Calculated properties

[scalar-relativistic Hartree-Fock] an isolated pair of neutral Fe and Ge atoms, lowest electronic state found, head-on collision, by centre-of-mass energy (remark: not checked against measurements): distance of closest approach r_0 at E = 1 eV = 1.970 Å, distance of closest approach r_0 at E = 3 eV = 1.810 Å, distance of closest approach r_0 at E = 10 eV = 1.555 Å, distance of closest approach r_0 at E = 30 eV = 1.280 Å, distance of closest approach r_0 at E = 100 eV = 1.009 Å, distance of closest approach r_0 at E = 300 eV = 0.776 Å
[PBE0-D3(BJ)//ωB97X-D3(BJ)] the gas-phase dissociative ionization e⁻ + GaCl3(py) → GaCl2(py) + Cl⁺ + 2 e⁻, py: pyridine (remark: not checked against measurements): reaction threshold energy from thermochemistry at 0 K = 17.40 eV
[r2SCAN+rVV10] phosphosilicate glass (PSG) with P:Si = 1:8 (Si₃₂P₄O₇₄ model), reaction Si-O + HCl → Si-Cl + H-O of one molecule with one Si-O bond, at one 1.63 Å bond picked for a low transition state, with the attacked Si bonded to 4 O, and the leaving O to 2 Si at an angle of 127° to the bond, at the transition state (remark: the glass is a bond-switching model): net atomic charge on the attacked Si (Bader) = 3.23 e, q_Bader(leaving O) = -1.56 e, Bader charge of the chlorine from the molecule = -0.68 e, q_Bader(transferred H) = 0.63 e
[DFT (PBEsol)] Zr₂Si (dizirconium silicide) [I4/mcm, tetragonal] (remark: not checked against measurements): areal ballistic conductance for transport normal to the (001) plane = 0.531 ×10¹⁵ S/m², areal ballistic conductance for transport normal to the (100) plane = 0.330 ×10¹⁵ S/m², areal ballistic conductance for transport normal to the (110) plane = 0.324 ×10¹⁵ S/m², areal ballistic conductance for transport normal to the (101) plane = 0.481 ×10¹⁵ S/m², areal ballistic conductance for transport normal to the (111) plane = 0.447 ×10¹⁵ S/m², mean ballistic G/A, averaged over all planes = 0.416 ×10¹⁵ S/m²
[r2SCAN with spin–orbit coupling] BaZn₂ [C2/c, monoclinic], r2SCAN structure, axes c < b < a (remark: in the main functional it relaxed into a higher symmetry): resistivity × mean free path (constant MFP, based on direction-averaged conductivity) = 21.9 ×10⁻¹⁶ Ω m²
[harmonic transition-state theory on RPBE//rev-vdW-DF2] C₂H₆* → 2 CH₃* on Rh(111) (remark: the reactant is unbound in this method, so this means little): log10(k_1/s⁻¹), forward step, T = 200 °C = -12.0, log10(k_1/s⁻¹), forward step, T = 300 °C = -8.0, log10(k_1/s⁻¹), forward step, T = 400 °C = -5.1
[DFT (r2SCAN)] c-elemental silicon, Nᵢ defect, charge -1, C2 symmetry, local vibrational mode: the highest of 2, an asymmetric Si-N-Si stretch: mode kinetic energy fraction on the defect N = 0.80, kinetic energy fraction of the mode localized on the larger contributor of the 2 Si neighbors at 1.64 Å from the defect N = 0.10, fraction of the mode's kinetic energy on a Si atom 1.64 Å from the defect's N atom (smaller fraction of 2 such atoms) = 0.10, displacement angle θ relative to ⟨111⟩ (defect N) = 1 degrees
[transition-state theory on r2SCAN+rVV10] a-HfO₂ with a surface OH coverage of 6.7 per nm², tetrakis(dimethylamido)hafnium adsorbed on a full inhibitor layer of methoxytrimethylsilane (bound by SiMe3(OMe) + H* → SiC3H9* + CH4O; 2.5 per nm²), less one molecule per cell,, 1.19 nm² cell (remark: not checked against measurements; one patch of a glass that a learned potential made; with estimated vibrations): Arrhenius E_a for molecular desorption at 250 °C = 0.89 eV, log10 of the prefactor of molecular desorption in s⁻¹ at 250 °C = 19.1, log10 of the rate coefficient for molecular desorption in s⁻¹ at 150 °C = 8.4, log10 of the rate coefficient for molecular desorption in s⁻¹ at 250 °C = 10.5, log10 of the rate coefficient for molecular desorption in s⁻¹ at 350 °C = 11.9
[DFT (r2SCAN)] Cu at the Ru(0001)/O-terminated α-quartz SiO₂(0001) coincidence interface, one solute atom per 0.82 nm², matched at 13:4 surface cells, rotated by 13.9°, SiO2 strained by -0.9% and -0.9% (remark: this method missed its lab check; an idealized interface, with no sites tried inside the SiO2; the fracture surfaces are metastable; the bare oxygen-rich face may have a lower form): ΔW_sep per solute atom (Rice-Wang), solute on the Ru fracture surface, negative for embrittlement = -0.02 eV, change in work of separation per unit area (solute on the Ru fracture surface) = 0.00 J/m^2
[LAK with a full core hole on r2SCAN geometries] amorphous InGaZnO_x (In/Ga/Zn molar ratio 1/1/2), O atom (neighbours Ga at 1.84 Å (which has 4 O), Ga at 1.87 Å (5 O), Zn at 2.02 Å (4 O)), defect-free, quenched sample 4, 1 eV broadening, energy scale calibrated to ZnO's measured peak (remark: not checked against measurements; a learned potential made the glass): maximum cross-section σ_max of the 1st of 3 O K-edge absorption peaks = 1.32 Mb, absolute height of the 2nd of 3 peaks in the oxygen K-edge absorption spectrum = 0.71 Mb, photoabsorption cross-section σ at the 3rd of 3 O K-edge peaks = 0.51 Mb
[DFT (r2SCAN)] InGaZnO₄ quenched into the amorphous state at 270 K ps⁻¹, O atom (bonded to 1 In and 2 Ga; 1.90 Å from the defect) at an O vacancy holding one H (charge +1; as H on metal; the missing O was bonded to 2 In and 1 Ga; nearest metals Ga at 1.5 Å, In at 2.2 Å, In at 2.7 Å, Ga at 3.5 Å and Ga at 3.6 Å) (remark: not checked against measurements; a learned potential made the glass; without the cell's charged background, about 0.2 eV higher per unit of positive charge; with the core hole its sign may differ): initial-state chemical shift of the O 1s binding energy from its mean in the defect-free film = 0.17 eV, O 1s binding energy shift in the initial-state approximation, relative to the same atom without the defect = 0.07 eV
[transition-state theory on r2SCAN+rVV10 (no better than guessing on published processes)] clean W(110) vs. a-Si₃N₄ bearing 4.3 NH₂/nm² and 4.3 NH/nm², initial uptake of Mo(CO)6 after the inhibitor N,N-dimethylaniline (100 Pa; a layer with a one-molecule gap in each cell wherever it stays), precursor at 10 Pa (remark: this method missed its lab check on sticking probabilities; first steps on ideal surfaces, not a film's selectivity; one patch of a glass that a learned potential made; the slab has a lower form; this approach missed its lab check on selectivity; uptake on W(110) may be too high): log10(R_W(110)/R_Si₃N₄) for uptake at 150 °C = 11.8, log10(R_W(110)/R_Si₃N₄) for uptake at 250 °C = 10.3, log10(R_W(110)/R_Si₃N₄) for uptake at 350 °C = 9.3